With r²SCAN+rVV10, we obtain for a substrate-free film of 6 cation layers cut parallel to (0001) from a wurtzite-type ZnO crystal (P63mc) (2 by 2 cell, the positive face taking up 1 Cl⁻ and the negative face the same number of H⁺ for every 36 Å²) (remark: not checked against measurements) a spacing between cation layers 1 and 2 (counted from the polarization's positive face) of 2.504 Å, a spacing between cation layers 2 and 3 (counted from the polarization's positive face) of 2.540 Å, a spacing between cation layers 3 and 4 (counted from the polarization's positive face) of 2.544 Å, a spacing between cation layers 4 and 5 (counted from the polarization's positive face) of 2.545 Å and a spacing between cation layers 5 and 6 (counted from the polarization's positive face) of 2.551 Å. Calculations on a free-standing (01-12) film of 8 cation layers cut from α (corundum, R-3c) Al2O3 (indexed on a 4.8 × 4.8 × 13.0 Å cell, with 1 × (3 O replaced by 2 N) on each face per 24 Å² cell) with r²SCAN+rVV10 (remark: not checked against measurements) yield a spacing between cation layers 1 and 2 (counted from the surface, mean of both faces) of 1.343 Å, a spacing between cation layers 2 and 3 (counted from the surface, mean of both faces) of 1.990 Å, a spacing between cation layers 3 and 4 (counted from the surface, mean of both faces) of 1.454 Å and a spacing between cation layers 4 and 5 (counted from the surface, mean of both faces) of 2.046 Å. With r²SCAN+rVV10, we obtain for an isolated slab with 8 metal-atom layers built from bulk P42/nmc HfO2 in the (100) orientation (top and bottom surfaces each with 1 O swapped for as many NH per 37 Å², Miller indices of the 3.6 × 3.6 × 5.2 Å cell) (remark: not checked against measurements; it may have no barrier to the lower form; only metastable) a spacing between cation layers 1 and 2 (counted from the surface, mean of both faces) of 1.504 Å, a spacing between cation layers 2 and 3 (counted from the surface, mean of both faces) of 1.874 Å, a spacing between cation layers 3 and 4 (counted from the surface, mean of both faces) of 1.799 Å and a spacing between cation layers 4 and 5 (counted from the surface, mean of both faces) of 1.754 Å.